AuSb$_{2}$Te$_{4}$ in P3m1; hybrid DFT (HSE06); calculated band gap 0.00 eV
MoPtSe$_{6}$Zr in P3m1; rVV10; formation energy -0.62 eV/atom
S$_{5}$SeTiZr$_{2}$ in Cm; M05-2X; calculated smallest direct gap 3.782 eV
Au$_{3}$FrK$_{2}$Sb$_{2}$ in R$\bar{3}$m; DFT-PBEsol; calculated band gap 0.79 eV
MgPbSe$_{2}$ in C2/m; LAK; calculated smallest direct gap 2.231 eV
FeHfNiSi$_{2}$ in I$\bar{4}$m2; r2SCAN-L; volume 13.3 Å³/atom
CdHgS2 in R3m, +1.5% biaxial strain in the (10-10) plane; mBEEF; volume 26.4 Å³/atom
Mn$_{5}$Sn$_{6}$ in Immm, using the Mn$_{5}$Ga$_{6}$ cell parameters; DFT (r2SCAN); calculated band gap 0.00 eV
Au$_{4}$CoCuNi$_{2}$ in P4mm; DFT-PBEsol; volume 13.8 Å³/atom
Fe5PdNi6 in Cmmm, -4.5% uniaxial strain along [100], other dimensions held; MACE-MPA-0 (machine-learned potential); energy relative to the unstrained cell 19.23 meV/atom; uniaxial stress, positive in tension -12.06 GPa
Co$_{3}$Cu$_{5}$ in P4/mmm; DFT-PBEsol; lattice constant a 2.444 Å; lattice constant c 14.74 Å; density 9.326 g/cm³; mean distance to the nearest neighbour 2.444 Å
GaMnMo$_{4}$Se$_{8}$ in F$\bar{4}$3m, (111) biaxial strain, ε = -2%; DFT (r2SCAN); net magnetic moment 0.29 μB/atom